Simulation summary

* non-crystalline InGaZnO₄ formed by cooling at 270 kelvin per picosecond, O atom (bonded to 3 In and 1 Zn; 3.37 Å from the defect) at an O vacancy holding two H (charge 0; as two H on metals; the missing O was bonded to 2 In and 2 Zn; nearest metals Zn at 1.8 Å, Zn at 2.0 Å, In at 2.2 Å, Ga at 3.4 Å and Ga at 3.5 Å): DFT (r2SCAN) (remark: not checked against measurements; a learned potential made the glass; includes a lasting rearrangement of the glass; with the core hole its sign may differ) initial-state O 1s binding-energy shift (relative to its element's mean in the defect-free film) 0.12 eV, initial-state O 1s binding-energy shift (relative to the same atom without the defect) -0.53 eV
* amorphous SiO2 with 4.1 OH per nm², band of the antisymmetric C-H stretch of CH3 bonded to C (2 modes per cell) at the reacting site after the step O-H* + Si(nPr)Cl3 → O-Si(nPr)Cl2* + HCl, 1.5 nm² cell: rev-vdW-DF2 (remark: one small patch, and a learned potential made the glass; the product may have lower forms) mean length of the stretching bonds 1.102 Å
* CH₃C(CH)C(CH₂)(CH₃)O* → CH₃C(C)C(CH₂)(CH₃)O* + H* on Ru(0001): harmonic transition-state theory on r2SCAN+rVV10//rev-vdW-DF2 (remark: the same calculation in rev-vdW-DF2 missed its lab check on barriers) log10 of the forward rate constant in s⁻¹ (200 °C) 13.0, log10 of the forward rate constant in s⁻¹ (300 °C) 13.1, log10 of the forward rate constant in s⁻¹ (400 °C) 13.1, log10 of the backward rate constant in s⁻¹ (300 °C, per site at unit coverages) 7.2
* HfO2 in Pca21, Al on Hf's site next to a vacancy of O, in its lowest form at each charge: DD-r2SCAN (remark: not checked against measurements) lowest principal value of the elastic dipole (positive if it expands the crystal) (charge +1, Fermi level at the valence band top) -8.8 eV, middle principal value of the elastic dipole (positive if it expands the crystal) (charge +1, Fermi level at the valence band top) -0.7 eV, highest principal value of the elastic dipole (positive if it expands the crystal) (charge +1, Fermi level at the valence band top) 5.7 eV